{"compound": "hexagonal ruthenium", "space_group": "P63/mmc", "system": "C-F pair (interstitial C and F off-centre on a vacant Ru site), supercell of 96 sites, d(C–F) = 4.79 Å, no host neighbors in common, CN(C–Ru) = 6, CN(F–Ru) = 3", "method": "RPBE on rescaled r2SCAN geometries", "remark": "not checked against measurements; may include binding to the vacancy beside F; the interaction reaches far, so further shells and periodic images may matter", "binding energy of the complex (positive if association is favoured) [eV]": 0.148}